{"formula": "ScNiAs", "sg": "F-43m", "xc": "r2SCAN meta-GGA", "electron polaron mass [m_e]": 0.96}
{"formula": "YCl", "sg": "R-3m", "xc": "r2SCAN+rVV10", "calculated band gap [eV]": 0.62}
{"formula": "Ta2Au", "sg": "I4/mmm", "xc": "r2SCAN meta-GGA", "quadrupole coupling size (Au) [MHz]": 371, "highest NQR line (Au) [MHz]": 186}
{"formula": "Sm2Zn(SO4)2(TeO3)2", "sg": "P-1", "case": "at 300 kelvin", "xc": "r2SCAN meta-GGA", "frequency below which heat is carried in 100 nm grains (90%) [cm-1]": 182}
{"formula": "La2Pt2Au", "sg": "P4/mbm", "xc": "r2SCAN meta-GGA", "field gradient Vzz (Au) [×10²¹ V/m²]": 22.1, "field gradient's asymmetry (Au)": 0.00, "quadrupole coupling size (Au) [MHz]": 292, "highest NQR line (Au) [MHz]": 146}
{"formula": "Ca2Sb2O7", "sg": "Imma", "case": "Cl replacing O, Wyckoff position 8h (0, 0.09, 0.27), at the chemical potential limit most favourable to the defect", "xc": "r2SCAN with HSE06 band edges", "remark": "further charges may be stable", "formation energy with Fermi level at valence band top (charge +1) [eV]": -1.19}
{"formula": "ScIrAs", "sg": "P-62m", "xc": "r2SCAN meta-GGA", "field gradient Vzz (Ir) [×10²¹ V/m²]": -6.49, "field gradient's asymmetry (Ir)": 0.43}
{"formula": "roterbärite (BiCuPdSe3)", "case": "interstitial Bi", "xc": "HSE06 hybrid DFT", "transition level above valence band (+3/+2) [eV]": 0.38, "transition level below conduction band (+3/+2) [eV]": 0.63}
{"formula": "BaHgSe2", "sg": "Pmc2_1", "case": "Mn replacing Hg, Wyckoff site 2b, x = 0.5, y = 0.14, z = 0.51, growth conditions minimizing the defect formation energy", "xc": "r2SCAN+rVV10 with HSE06 band edges", "formation energy with Fermi level in mid gap [eV]": 0.22}
{"formula": "Ta6Ru5Pt", "sg": "Immm", "xc": "r2SCAN meta-GGA", "field gradient Vzz (Pt) [×10²¹ V/m²]": 8.38, "field gradient's asymmetry (Pt)": 0.22}
{"formula": "Co2ZnGa2", "sg": "P4/mbm", "xc": "r2SCAN with spin–orbit coupling", "orbital moments (spins along c, Ga) [μB]": -0.001, "orbital moments (spins along a, Ga) [μB]": -0.003}
{"formula": "SO2", "sg": "Aea2", "xc": "r2SCAN+rVV10", "rms displacement along one axis at 0 K (S) [Å]": 0.070, "rms displacement along one axis at 0 K (O) [Å]": 0.090}